compound; case; functional; net spin moment [μB]
one Br atom on free-standing monolayer 1H-MoS2 with O in place of one S of the upper face; where it lands from below; RPBE-D3(0) on r2SCAN+rVV10 geometries; 1